Simulation summary

We ran DFT (PBE) on AlTaO4 (Cmc21) (biaxially strained by +1.5% in the (001) plane) (remark: doubtful) and found that its orientationally averaged effective hole mass (harmonic average) is 1.145 mₑ.

When Ti4CN3 (R-3m) is calculated with DFT (PBEsol), the DOS within ~0.2 eV of E_F is 0.360 states/eV per atom.

We ran r2SCAN meta-GGA on HgTe (P6422) and found that its wavenumber of the lowest-lying optical phonon at the Brillouin zone centre (negative if imaginary) is -25.52 cm^-1.

When RbLiS (P63/mmc) (on the lattice of KLiS) is calculated with r2SCANh, the calculated electronic band gap is 4.28 eV.

We ran PET-MAD-S 1.6 (machine-learned potential) on ordered ZrGe0.5Sn0.5 (P3m1) and found that its wavenumber of the lowest-lying optical phonon at the Brillouin zone centre (negative if imaginary) is -60.52 cm^-1.

When Sn3SeTe2 (P-3m1) (+2.4% biaxial strain in the (0001) plane) is calculated with r2SCAN meta-GGA (remark: without LO-TO splitting), the highest-frequency Γ mode without LO–TO splitting is 135 cm^-1.

We ran DFT (PBEsol) on CSiO4 (F-43m) (remark: doubtful) and found that its calculated electronic band gap is 5.83 eV.

When SrPdGa3 (Cmcm) (+3% uniaxial deformation along [100]) is calculated with r2SCAN meta-GGA, the calculated electronic band gap is 0.00 eV.

We ran HSE06@PBE on LaYTa2O8 (P2) ([010]–[100] shear strain: +4.5%) and found that its calculated electronic band gap is 5.87 eV.

When Ga2AlPAs2 (Imm2) is calculated with PET-OMat-S (machine-learned potential), the Hill-averaged shear modulus G_H is 41.44 GPa, the E_Hill is 103.0 GPa, the Poisson's ratio (Voigt–Reuss–Hill average) is 0.243, the calculated Vickers hardness (empirical relation) is 6.257 GPa, the polycrystalline longitudinal elastic wave velocity v_l is 5.369 km s⁻¹ and the transverse sound velocity v_t of the polycrystalline aggregate is 3.129 km s⁻¹.

When ordered In0.625Ga0.375Te0.375Se0.625 (Cm) (-1% uniaxial deformation along [010]) is calculated with PBE+D3(BJ) (remark: doubtful: the gap is so narrow that the bands may be inverted), the orientationally averaged effective hole mass (harmonic average) is 0.087 mₑ.

When K2Ge2Se5 (C2/c) is calculated with DFT-LDA, the calculated lowest direct bandgap is 1.174 eV.